Simulation summary

Br1 Cs1 F6 in R-3; r2SCAN meta-GGA; m_e* (DOS) 14 m_e; conduction-band effective DOS at room temperature 1.2e+21 cm^-3; CB1–CB2 separation 0.00 eV; valence-band hole effective mass 14 m_e; hole density-of-states effective mass 19 m_e; valence band effective density of states N_v at room temperature 2.1e+21 cm^-3
Hf2 Mo3 Si1 in P63/mmc; r2SCAN meta-GGA; interband ε_2 at 3 eV 22; interband ε_2 at 5 eV 9.2
Ba1 Eu2 Mn2 O7 in Cmcm; r2SCAN+U; density of states at the Fermi level 0.62 per eV per atom
Cl4 Cs2 In1 Rb1 in P2/m; r2SCAN+rVV10 shifted to the HSE06 gap; energy at which direct absorption first reaches 1 per micrometre 4.34 eV; calculated onset energy in excess of the band gap E_g 0.25 eV; energy at which direct absorption first reaches 10 per micrometre 4.79 eV; α at 589 nm (direct transitions only) 0.00 per μm; limiting efficiency of a 0.5-micrometre-thick solar cell based on the direct absorption spectrum 0.0 %
Au6 Ba12 Rh1 in R-3; r2SCAN meta-GGA; stiffness coefficient c11 29.8 GPa; stiffness coefficient c12 15.2 GPa; stiffness coefficient c13 16.3 GPa; stiffness coefficient c33 30.1 GPa; stiffness coefficient c44 10.5 GPa; stiffness coefficient c14 -1.3 GPa
Nb4 O3 Zr9 in P63/mmc; r2SCAN meta-GGA; bare Drude plasma energy 2.04 eV; lowest principal unscreened plasma frequency 1.94 eV; lowest-energy plasmon 17.73 eV; plasmonic quality factor −ε_1/ε_2 at 633 nm 0.07; α_s (opaque sample) 40 %; luminous transmittance T_lum for a 10 nm thin film 19 %
B6 Ba7 Fe1 O18 in R-3; r2SCAN+U; slope of ln(magnetic moment) vs. ln(volume) 0.34; bulk modulus of elasticity 64.6 GPa
Cu1 I6 Zr1 in C2; r2SCAN+rVV10; m_e* at 9° from [101] 5.3 m_e; m_e*[010] 9.7 m_e; m_e* at 6° from [10−1] 16 m_e
F6 K1 Pb1 Rb1 in P-31c; r2SCAN meta-GGA; formation energy per atom -2.60 eV atom⁻¹
In3GaSb4 in P-43m; r2SCAN+rVV10; B_0 48 GPa
Hf6 In1 Zn5 in Immm; r2SCAN meta-GGA; calculated energy gap including spin-orbit interaction 0.00 eV
Ba2 Bi5 Sn4 in C2/m; r2SCAN+rVV10; shortest Sn–Sn distance 2.90 angstrom; first-neighbor distance r(Sn–Bi) 3.11 angstrom; first-neighbor distance r(Ba–Sn) 3.60 angstrom
MgNi3Ge2 in P63/mmc; r2SCAN meta-GGA; lightness in the CIE L*a*b* color space 78; a* -1; colour coordinate b* 7; C* 7
Ac1 Li2 O6 Pu1 in R-3; r2SCAN meta-GGA; volume 13.9 Å³ per atom
Cu1 La1 Zr1 in Cmcm; r2SCAN meta-GGA; hyperbolic bandwidth 0.00 eV; average interband ε₂ between 800 and 2500 nm 42
Ag1 Li1 O4 S1 in I-4; r2SCAN + SOC; spin splitting of the valence band 27 meV; spin-splitting coefficient α_VB 0.09 eV Å; CB spin splitting 0.00 meV